Computed values

Within scalar-relativistic LDA, an isolated pair of neutral Cl and Br atoms (lowest electronic state found, relative to the separate atoms) (remark: not checked against measurements) is found to have a V(r = 0.2 Å) of 10994.7 eV, a V(r = 0.25 Å) of 6734.8 eV, a V(r = 0.3 Å) of 4369.6 eV, a V(r = 0.35 Å) of 2994.6 eV, a V(r = 0.4 Å) of 2151.5 eV and a V(r = 0.45 Å) of 1585.8 eV.
an isolated pair of neutral V and Rh atoms (lowest electronic state found, relative to the separate atoms) was studied in scalar-relativistic Hartree-Fock (remark: not checked against measurements), where its V(r = 1.2 Å) equals 41.00 eV, its V(r = 1.3 Å) equals 25.24 eV, its V(r = 1.4 Å) equals 15.47 eV, its V(r = 1.5 Å) equals 9.796 eV, its V(r = 1.6 Å) equals 6.582 eV and its V(r = 1.8 Å) equals 3.469 eV.